As measured, CoGa (Pm-3m) has a formation enthalpy of -71 kJ/mol (B2).
Task: estimate the PBE result for B2 CoGa in Pm-3m.
Answer: formation energy -0.25 eV/atom

Q: What does WC give for hexagonal SnFe₂Si in P-6m2, No. 187 (remark: doubtful: it includes the strain energy of another functional's geometry)?
A: The formation energy is -0.12 eV/atom.

Task: estimate the optB88-vdW result for rhombohedral Mn₃RuS₈ in R-3, No. 148 (remark: doubtful: it includes the strain energy of another functional's geometry).
Answer: formation energy -0.66 eV/atom

Q: What does PBE+D3(BJ) give for trigonal SnNbS₄ in P-3m1, No. 164?
A: The formation energy is -0.80 eV/atom.

Task: estimate the LDA result for trigonal ReWS₂Se₂ in P3m1, No. 156 (remark: doubtful: it includes the strain energy of another functional's geometry).
Answer: formation energy -0.56 eV/atom

Q: What does PBE+D3(BJ) give for trigonal In₈Te₂Se₃S₃ in P3m1, No. 156?
A: The formation energy is -0.45 eV/atom.

Task: estimate the SevenNet-l3i5 (machine-learned potential) result for LuAl2GaO6 in R3.
Answer: formation energy -2.83 eV/atom

Q: What does MACE-MPA-0 (machine-learned potential) give for orthorhombic PdPtSi₂ in Pmn2₁, No. 31?
A: The formation energy is -0.63 eV/atom.

In the lab, GeSb2Te4 (phase not stated) shows a formation enthalpy of -92 kJ/mol.
Q: What does LDA give for tetragonal GeSb₂Te₄ in I-4m2, No. 119?
A: The formation energy is 0.00 eV/atom.

Q: What does r²SCAN give for trigonal MoTiN₂ in P-3m1, No. 164?
A: The formation energy is -1.15 eV/atom.

Q: What does LAK give for monoclinic Sn₂O₃ in P2₁/c, No. 14?
A: The formation energy is -1.70 eV/atom.

Task: estimate the vdW-DF-C09 result for trigonal ReVS₃Te in P3m1, No. 156 (remark: doubtful: it includes the strain energy of another functional's geometry).
Answer: formation energy -0.68 eV/atom

Experimentally, Sc2O3 (Ia-3) has a formation enthalpy of -1905 kJ/mol.
Task: estimate the SevenNet-l3i5 (machine-learned potential) result for trigonal Sc₂O₃ in P-3m1, No. 164.
Answer: formation energy -3.43 eV/atom

Q: What does PBEsol give for Ga2Cu in P4/mmm (remark: doubtful: it includes the strain energy of another functional's geometry)?
A: The formation energy is 0.02 eV/atom.

Q: What does PBEsol give for tetragonal Hg₄S₃Te in I-42m, No. 121 (I-42m site ordering)?
A: The formation energy is -0.15 eV/atom.

Task: estimate the PBE+D3(BJ) result for 1T-TaSe2 in P-3m1.
Answer: formation energy -0.80 eV/atom